First-principles data

HfSnO4 (Cmmm, orthorhombic), carriers: electrons / DFT-HSE06 / m_e* (HSE06, lightest direction): 0.34 mₑ / HSE06 electron effective mass along the heaviest direction: 0.43 mₑ / assured m*_DOS,e (HSE06): 0.36 mₑ / N_v*K* (electrons, HSE06): 1 / assured Fermi surface complexity factor for electrons from HSE06: 1 / min[E_CB2(k) − E_CB1(k)] for k near the CBM (HSE06): 2.09 eV
SrMg2Sb2 (P-3m1, trigonal), carriers: electrons / DFT-HSE06 / m_e* (HSE06, lightest direction): 0.23 mₑ / HSE06 electron effective mass along the heaviest direction: 1.27 mₑ / assured m*_DOS,e (HSE06): 1.06 mₑ / N_v*K* (electrons, HSE06): 6.3 / assured Fermi surface complexity factor for electrons from HSE06: 6.3 / min[E_CB2(k) − E_CB1(k)] for k near the CBM (HSE06): 1.11 eV
BiInO4 (P2/c, monoclinic), carriers: electrons / DFT-HSE06 / m_e* (HSE06, lightest direction): 0.15 mₑ / HSE06 electron effective mass along the heaviest direction: 0.19 mₑ / assured m*_DOS,e (HSE06): 0.16 mₑ / N_v*K* (electrons, HSE06): 1 / assured Fermi surface complexity factor for electrons from HSE06: 1 / minimum vertical separation between the two lowest conduction bands near the CBM (HSE06, up to 5 eV): 3.61 eV
ZnAl2Te4 (I-4), carriers: electrons / DFT-HSE06 / m_e* (HSE06, lightest direction): 0.28 mₑ / HSE06 electron effective mass along the heaviest direction: 0.32 mₑ / assured m*_DOS,e (HSE06): 0.33 mₑ / N_v*K* (electrons, HSE06): 3.4 / assured Fermi surface complexity factor for electrons from HSE06: 1.1 / min[E_CB2(k) − E_CB1(k)] for k near the CBM (HSE06): 0.21 eV
Cd4BeSe5 (I-4, tetragonal), carriers: electrons / DFT-HSE06 / m_e* (HSE06, lightest direction): 0.14 mₑ / HSE06 electron effective mass along the heaviest direction: 0.15 mₑ / assured m*_DOS,e (HSE06): 0.14 mₑ / N_v*K* (electrons, HSE06): 0.9 / assured Fermi surface complexity factor for electrons from HSE06: 0.9 / minimum vertical separation between the two lowest conduction bands near the CBM (HSE06, up to 5 eV): 3.03 eV
hexagonal gadolinium indate, carriers: electrons / DFT-HSE06 (remark: without spin-orbit coupling) / m_e* (HSE06, lightest direction): 0.39 mₑ / HSE06 electron effective mass along the heaviest direction: 0.42 mₑ / assured m*_DOS,e (HSE06): 0.31 mₑ / N_v*K* (electrons, HSE06): 0.7 / assured Fermi surface complexity factor for electrons from HSE06: 0.7 / min[E_CB2(k) − E_CB1(k)] for k near the CBM (HSE06): 0.92 eV